With r²SCAN, we obtain for the Sr-Pd-Zn compound SrPdZn (P63/mmc, hexagonal) an elastic stiffness constant C11 of 98.2 GPa, an elastic stiffness constant C12 of 61.7 GPa, an elastic stiffness constant C13 of 36.2 GPa, an elastic stiffness constant C33 of 56.7 GPa and an elastic stiffness constant C44 of 25.2 GPa.
Calculations on the magnesium nickel oxide Mg3NiO4 (Cmmm, orthorhombic) with r²SCAN+U yield an elastic stiffness constant C44 of 139 GPa, an elastic stiffness constant C55 of 114 GPa and an elastic stiffness constant C66 of 138 GPa.
With r²SCAN, we obtain for orthorhombic PtSi an elastic stiffness constant C11 of 281 GPa, an elastic stiffness constant C12 of 138 GPa, an elastic stiffness constant C13 of 127 GPa, an elastic stiffness constant C22 of 269 GPa, an elastic stiffness constant C23 of 156 GPa and an elastic stiffness constant C33 of 309 GPa.
With r²SCAN+U, we obtain for MnFe3(PO4)4 (Pm) an elastic stiffness constant C11 of 128 GPa, an elastic stiffness constant C12 of 7.9 GPa, an elastic stiffness constant C13 of 40.8 GPa, an elastic stiffness constant C22 of 157 GPa, an elastic stiffness constant C23 of 0.4 GPa and an elastic stiffness constant C33 of 155 GPa.
Calculations on Mn3O4F2 (C2/m) with r²SCAN+U yield an elastic stiffness constant C46 of -4.3 GPa.
Calculations on CsHPO3F (P-1, triclinic) with r²SCAN yield an elastic stiffness constant C45 of 0.7 GPa, an elastic stiffness constant C46 of 1.2 GPa and an elastic stiffness constant C56 of 0.1 GPa.
Calculations on the scandium tin nitride Sc3SnN (Pm-3m, cubic) with r²SCAN yield an elastic stiffness constant C11 of 225 GPa, an elastic stiffness constant C12 of 61.6 GPa and an elastic stiffness constant C44 of 84.1 GPa.
Calculations on CoC4O4·4H2O (C2/c, monoclinic) with r²SCAN+U+rVV10 yield an elastic stiffness constant C44 of 2.0 GPa, an elastic stiffness constant C55 of 8.9 GPa, an elastic stiffness constant C66 of 34.2 GPa, an elastic stiffness constant C15 of 5.9 GPa, an elastic stiffness constant C25 of 3.4 GPa and an elastic stiffness constant C35 of 0.4 GPa.
Calculations on the titanium niobium carbide TiNb2C3 (C2/m, monoclinic) with r²SCAN yield an elastic stiffness constant C11 of 575 GPa, an elastic stiffness constant C12 of 145 GPa, an elastic stiffness constant C13 of 168 GPa, an elastic stiffness constant C22 of 572 GPa, an elastic stiffness constant C23 of 172 GPa and an elastic stiffness constant C33 of 547 GPa.
Calculations on Zr4GaC2Sb (P-6m2) with r²SCAN yield an elastic stiffness constant C11 of 227 GPa, an elastic stiffness constant C12 of 96.8 GPa, an elastic stiffness constant C13 of 86.8 GPa, an elastic stiffness constant C33 of 239 GPa and an elastic stiffness constant C44 of 94.1 GPa.
Calculations on the V-Ga compound V5Ga4 (P63/mcm, hexagonal) with r²SCAN yield an elastic stiffness constant C11 of 247 GPa, an elastic stiffness constant C12 of 66.2 GPa, an elastic stiffness constant C13 of 18.9 GPa, an elastic stiffness constant C33 of 236 GPa and an elastic stiffness constant C44 of 76.8 GPa.
With r²SCAN, we obtain for Ba13Ca2 (P-1) an elastic stiffness constant C44 of 9.7 GPa, an elastic stiffness constant C55 of 7.5 GPa, an elastic stiffness constant C66 of 7.4 GPa, an elastic stiffness constant C14 of 0.2 GPa, an elastic stiffness constant C15 of 2.5 GPa and an elastic stiffness constant C16 of -2.6 GPa.
With r²SCAN, we obtain for LaPdPtGa2 (P4/nmm) an elastic stiffness constant C11 of 167 GPa, an elastic stiffness constant C12 of 77.4 GPa, an elastic stiffness constant C13 of 110 GPa, an elastic stiffness constant C33 of 142 GPa, an elastic stiffness constant C44 of 27.4 GPa and an elastic stiffness constant C66 of -0.9 GPa.
Calculations on the strontium aluminum germanide SrAlGe (P-6m2, hexagonal) with r²SCAN yield an elastic stiffness constant C11 of 127 GPa, an elastic stiffness constant C12 of 43.6 GPa, an elastic stiffness constant C13 of 20.1 GPa, an elastic stiffness constant C33 of 71.8 GPa and an elastic stiffness constant C44 of 37.7 GPa.
Calculations on TiSiTe6 (C2/m, monoclinic) with r²SCAN+rVV10 yield an elastic stiffness constant C46 of -3.7 GPa.
Calculations on ScCoRhIn (F-43m) with r²SCAN yield an elastic stiffness constant C11 of 194 GPa, an elastic stiffness constant C12 of 100 GPa and an elastic stiffness constant C44 of 82.7 GPa.
With r²SCAN+rVV10, we obtain for C6H8Na2O11S2 (P-1, triclinic) an elastic stiffness constant C11 of 56.8 GPa, an elastic stiffness constant C12 of 10.0 GPa, an elastic stiffness constant C13 of 13.3 GPa, an elastic stiffness constant C22 of 66.8 GPa, an elastic stiffness constant C23 of 17.7 GPa and an elastic stiffness constant C33 of 62.2 GPa.
With r²SCAN, we obtain for the copper platinum oxide CuPtO2 (Pmna, orthorhombic) an elastic stiffness constant C44 of 88.2 GPa, an elastic stiffness constant C55 of 46.2 GPa and an elastic stiffness constant C66 of 36.0 GPa.
With r²SCAN, we obtain for Ba4SrIn (P4/mmm) an elastic stiffness constant C11 of 22.6 GPa, an elastic stiffness constant C12 of 5.1 GPa, an elastic stiffness constant C13 of 7.3 GPa, an elastic stiffness constant C33 of 23.4 GPa, an elastic stiffness constant C44 of 8.3 GPa and an elastic stiffness constant C66 of 6.6 GPa.
With r²SCAN, we obtain for the Ba-Sr-Ag compound Ba2Sr6Ag (Fm-3m, cubic) an elastic stiffness constant C11 of 16.9 GPa, an elastic stiffness constant C12 of 10.1 GPa and an elastic stiffness constant C44 of 8.5 GPa.
Calculations on ZnTiAs2O6 (Cm, monoclinic) with r²SCAN yield an elastic stiffness constant C46 of 9.2 GPa.
Calculations on the Sr-Pt-Zn compound Sr2Pt3Zn (P63/mmc, hexagonal) with r²SCAN yield an elastic stiffness constant C11 of 173 GPa, an elastic stiffness constant C12 of 69.3 GPa, an elastic stiffness constant C13 of 71.9 GPa, an elastic stiffness constant C33 of 171 GPa and an elastic stiffness constant C44 of 28.0 GPa.
Calculations on Sb4O6I (C2/m, monoclinic) with r²SCAN+rVV10 (remark: elastically unstable) yield an elastic stiffness constant C44 of 0.4 GPa, an elastic stiffness constant C55 of 19.4 GPa, an elastic stiffness constant C66 of 7.7 GPa, an elastic stiffness constant C15 of 2.1 GPa, an elastic stiffness constant C25 of 5.3 GPa and an elastic stiffness constant C35 of 10.0 GPa.
With r²SCAN, we obtain for Ca3Ni4In2 (C2/m) an elastic stiffness constant C46 of 3.6 GPa.
With r²SCAN+rVV10, we obtain for C13H16N2O3 (P-1, triclinic) an elastic stiffness constant C45 of -4.7 GPa, an elastic stiffness constant C46 of -5.2 GPa and an elastic stiffness constant C56 of 4.4 GPa.
With r²SCAN, we obtain for cubic Gd2Ge2O7 an elastic stiffness constant C11 of 368 GPa, an elastic stiffness constant C12 of 132 GPa and an elastic stiffness constant C44 of 115 GPa.
Calculations on SrCa(O2)2 (C2/m, monoclinic) with r²SCAN yield an elastic stiffness constant C46 of 10.0 GPa.
Calculations on the copper magnesium aluminum oxide CuMg30AlO32 (P4/mmm, tetragonal) with r²SCAN yield an elastic stiffness constant C11 of 299 GPa, an elastic stiffness constant C12 of 109 GPa, an elastic stiffness constant C13 of 98.3 GPa, an elastic stiffness constant C33 of 301 GPa, an elastic stiffness constant C44 of 150 GPa and an elastic stiffness constant C66 of 152 GPa.
Calculations on the Zn-In compound Zn5In (C2/m, monoclinic) with r²SCAN yield an elastic stiffness constant C44 of 29.0 GPa, an elastic stiffness constant C55 of 19.9 GPa, an elastic stiffness constant C66 of 10.2 GPa, an elastic stiffness constant C15 of -30.1 GPa, an elastic stiffness constant C25 of -1.4 GPa and an elastic stiffness constant C35 of -13.0 GPa.
With r²SCAN, we obtain for the strontium platinum silicide SrPtSi3 (I4mm, tetragonal) an elastic stiffness constant C11 of 170 GPa, an elastic stiffness constant C12 of 64.4 GPa, an elastic stiffness constant C13 of 75.1 GPa, an elastic stiffness constant C33 of 189 GPa, an elastic stiffness constant C44 of 68.6 GPa and an elastic stiffness constant C66 of 51.3 GPa.
With r²SCAN, we obtain for the Sr-In compound Sr3In11 (Immm, orthorhombic) an elastic stiffness constant C44 of 10.9 GPa, an elastic stiffness constant C55 of 18.9 GPa and an elastic stiffness constant C66 of 13.1 GPa.
Calculations on schneiderhöhnite (Fe4As5O13) with r²SCAN+U yield an elastic stiffness constant C45 of 6.5 GPa, an elastic stiffness constant C46 of -3.1 GPa and an elastic stiffness constant C56 of -5.5 GPa.